Calculated properties

monoclinic HfO2 (P21/c), B on Hf's site, charge -1, C1 symmetry
functional: HSE06 at r2SCAN's lattice
⟨d(B–O)⟩ over 3 O neighbors of the defect B: 1.378 Å

SiH2Cl* → SiH2* + Cl* on the Si-terminated Mo3Si(110) surface
functional: rev-vdW-DF2
remark: not checked against measurements
reaction energy with each species adsorbed separately: -0.08 eV

Si-C bond-breaking step in wet etching of low-k SiCOH (modeled by the Si(OH)3-CH3 cluster) by HF in water, 3 additional explicit H₂O, etchant at 1 mol L⁻¹, associative reaction path
functional: LC-ωPBE-D3(BJ)/SMD//B3LYP-D4
remark: this method missed its lab check
overall free-energy barrier ΔG‡ (25 °C, largest climb from the reactants or any earlier minimum): 165.0 kJ/mol
log10 of the pseudo-first-order Eyring rate constant per bond in s⁻¹ at 25 °C and 1 mol/L etchant: -16.1

HfO2/GaAs(110), As atom (bonded to 4 Ga at 2.44 to 2.63 Å; 2.8 Å into the GaAs from the interface) in a stack
functional: HSE06 hybrid DFT
remark: one small model of the interface
IAO-derived net atomic charge q(As) in the ground state: -0.12 e

reactant complex of the gas-phase ligand exchange Ir(acac)(CO)2 + Al(CH3)2Cl → IrCl(CO)2 + Al(acac)(CH3)2, singlet; acac: acetylacetonate
functional: PW6B95-D3(BJ)//ωB97X-D3(BJ)
remark: not checked against measurements
enthalpy relative to the separated reactants at 298 K: -65.7 kJ/mol

the gas-phase ion-pair formation e⁻ + VOBr3 → VOBr2⁺ + Br⁻ + e⁻
functional: ωB97M-V//ωB97X-D3(BJ)
remark: not checked against measurements
reaction threshold energy from thermochemistry at 0 K: 8.93 eV

isolated Ag atom on a single MoS2 layer
functional: transition-state theory on HSE06//r2SCAN+rVV10 with r2SCAN+rVV10's prefactor
remark: the same calculation in r2SCAN+rVV10 missed its lab check on barriers; only a scale, as the barrier is under 3 kT
rate constant k_hop(25 °C) per path, easiest direction: 1.4e+11 s⁻¹
rate constant k_hop(100 °C) per path, easiest direction: 2e+11 s⁻¹
rate constant k_hop(250 °C) per path, easiest direction: 3.1e+11 s⁻¹
rate constant k_hop(400 °C) per path, easiest direction: 3.9e+11 s⁻¹

beta-Si3N4 (P63/m), O on N's site, on the N site with 3 Si neighbours at a mean 1.74 Å, net spin 1 μB at charge -2 and 0 μB at charge -3, in a metastable form at charge -3
functional: r2SCAN meta-GGA
remark: it has rearranged away from the named sites; one charge is never the lowest (negative U); this method missed its lab check
(2-/3-) defect level above the top of the valence band: 4.41 eV
(2-/3-) defect level below the bottom of the conduction band: 0.58 eV

B substituting for Se in free-standing monolayer 2H-WSe2
functional: HSE06 hybrid DFT
stable charge state at midgap Fermi level: -1 e
upper end of the range of stable charges: 0.00 e
smallest stable q (signed): -1 e

amorphous In-Ga-Zn oxide (In:Ga:Zn = 2:2:1), O atom (neighbours Ga at 1.87 Å (which has 5 O), Zn at 1.94 Å (4 O), In at 2.19 Å (6 O)), defect-free, quenched sample 4, 1 eV broadening, energy scale calibrated to ZnO's measured peak
functional: r2SCAN with a full core hole
remark: such values missed their lab check; a learned potential made the glass
E_onset (O K-edge, σ = 0.25 Mb): 531.54 eV
absorption-weighted mean photon energy ⟨E⟩ at the O K edge from 528 to 548 eV: 538.34 eV
O K-edge XANES peak energy (peak 1 of 2): 534.6 eV
photon energy of O K-edge absorption peak 2 of 2: 538.9 eV

cleavage of the Si–O bond by aqueous OH⁻ in the Si(OH)3-OSi(OH)F2 cluster model of SiO2, 3 additional explicit H₂O, etchant at 1 mol L⁻¹, associative reaction path
functional: r2SCAN-D4/SMD//B3LYP-D4
remark: this method missed its lab check
Gibbs free energy of the reactant complex relative to the separated reactants at 25 °C: -57.6 kJ/mol
G_rel of the 1st TS (Si–O formation with 2-fold H transfer, 25 °C, separated reactants as reference): 6.0 kJ/mol
ΔGIM relative to the sum of the isolated reactants (adduct intermediate, T = 25 °C): -24.4 kJ/mol
G_rel(TS2) at 25 °C (Si–O bond rupture, isolated reactants = 0): -3.0 kJ/mol
Gibbs free energy of the product complex relative to the separated reactants at 25 °C: -49.2 kJ/mol

interstitial H near the Si3N4/Si(001) interface, 0.5 Å into Si, measured from interface 1, 1 N bonds (q = +1), 2 Si bonds (q = -1)
functional: HSE06 hybrid DFT
remark: one site in one model; the H stays a proton, with its electrons on the stack's own atoms; this method missed its lab check
effective correlation energy U (negative for negative-U behavior), charge state 0: -0.92 eV

hydroxylated (0001) surface of α-Al2O3 with a bridging OH density of 15.3 nm⁻², surface O atom (bonded to 2 Al, and to B of the adsorbate; accepting an H bond from O; 0.1 Å above the adsorbate-free surface's top heavy atom) beside the adsorbed product of the step O-H* + B2H6 → O-B2H5* + H2, areal coverage of 0.73 per square nanometer
functional: r2SCAN ΔSCF on r2SCAN+rVV10 geometries
remark: its lab check passed, but had no case like this; the product may have lower forms
O 1s BE (vs. E_vac of the adsorbate-free surface, one-point calibration to experiment): 535.59 eV
XPS chemical shift of O 1s from the substrate component: 1.35 eV
initial-state O 1s chemical shift referenced to the substrate signal: 0.93 eV
final-state contribution to the O 1s core-level shift relative to the substrate peak: 0.42 eV

titanium monoaluminide (P4/mmm), bound F–vacancy pair, with the vacancy on the Ti site,, F–Ti coordination number 4, V_Ti rearranged to V_Al + Al_Ti, vacancy E_f included, references: HF (giving off H2) for F, the pure element for Ti
functional: r2SCAN+rVV10 on rescaled r2SCAN geometries
remark: not checked against measurements; run without spin, though r2SCAN would give the crystal moments
solution energy without ZPE correction: 1.73 eV
ZPE-corrected solution energy (ZPE from r2SCAN): 1.67 eV

aqueous-phase ligand exchange [Ni(H2O)6]²⁺ + CH3S⁻ → [Ni(CH3S)(H2O)5]⁺ + H2O, ligand, in any protonation state: methanethiolate
functional: r2SCAN-D4/SMD//B3LYP-D4 with no outer waters
remark: the same calculation in ωB97M-V/SMD missed its lab check; the method's mean absolute error on like measurements is 8.8 log units
log10 of the complex formation constant at 25 °C: 15.3

amorphous InGaZnO4 quenched at 270 K/ps, O atom (bonded to 1 In and 2 Ga at 1.83 to 2.17 Å), pristine, quenched model 6
functional: r2SCAN with semicore states
remark: such values missed their lab check; a learned potential made the glass
¹⁷O QCC (C_Q): 4.45 MHz

diplatinum silicide (I4/mmm)
functional: r2SCAN+rVV10//rev-vdW-DF2
heat of formation: -0.75 eV per atom
measured: formation enthalpy = -213.4 kJ/mol

bare Ru(0001), reaction Ru(tmm)(CO)3 → C7H5O3Ru* + H* (by C-H scission; Ru(tmm)(CO)3 = tricarbonyl(trimethylenemethane)ruthenium) at a full inhibitor layer of ethanethiol (bound by EtSH → C2H5S* + ½ H2; 6.3 per nm²), less one molecule per cell,, 1.57 nm² cell, gas at 10 Pa
functional: transition-state theory on rev-vdW-DF2//r2SCAN+rVV10
remark: not checked against measurements; an unconfirmed saddle; assumes that the H is carried off; the inhibitors move aside, over an unknown barrier; with estimated vibrations
common logarithm of the net per-site reaction rate in s⁻¹ at 150 °C, competition from other reactions ignored: -22.4
common logarithm of the net per-site reaction rate in s⁻¹ at 250 °C, competition from other reactions ignored: -18.4
common logarithm of the net per-site reaction rate in s⁻¹ at 350 °C, competition from other reactions ignored: -15.6

zirconium (P6_3/mmc), N_i at the I2 fault lying in the (0001) plane
functional: r2SCAN meta-GGA
remark: not checked against measurements
E_seg at the most favorable fault site, negative for attraction to the fault: -0.014 eV

distorted-rutile niobium(IV) oxide (I4_1/a), substitutional Br impurity at the O site (Br_O), 16f site, CN = 3 (Nb), mean bond length 2.04 Å, with elemental-phase reservoirs
functional: HSE06 hybrid DFT
remark: a lower state may be missing; not checked against measurements
defect formation energy at mid-gap: 5.49 eV
most stable charge state with the Fermi level at midgap: 1 e
E_form at the VBM (q = +1): 4.74 eV
E_form at the VBM (q = 0): 5.79 eV

Ga2O3 (amorphous), Ga atom (bonded to 5 O; 3.48 Å from the defect) at interstitial H (charge -1; as H on metal; nearest metals Ga at 1.6 Å, Ga at 2.4 Å, Ga at 2.6 Å, Ga at 2.9 Å and Ga at 2.9 Å)
functional: LAK on r2SCAN geometries
remark: such values missed their lab check; a learned potential made the glass; the structure isn't a minimum in HSE06; usually not the lowest form at this charge
C_Q (e²qQ/h) of ⁷¹Ga: 11.6 MHz

single Rh atom on S-deficient freestanding monolayer 1T-PtS2, with a closest pair of S atoms removed from the top and bottom surfaces, initial adsorption site, periodic layer of 46 atoms per supercell
functional: r2SCAN+rVV10
E_HOMO − E_vac (atom side): -6.00 eV
energy of the lowest unoccupied state referenced to the atom-side vacuum level: -5.23 eV

AlOI → AlO + I (gas phase)
functional: CCSD(T)//ωB97X-D3(BJ)
remark: not checked against measurements
ΔE_diss(0 K): 2.96 eV

(11-20) 180° domain wall in wurtzite Al0.917La0.083N, armchair inversion domain boundary, single random configuration of 240 sites
functional: LDA on r2SCAN+rVV10 geometries
remark: not checked against measurements
wall energy: 237 mJ/m²
mean energy barrier for one-step propagation of a planar domain wall: 266 mJ/m²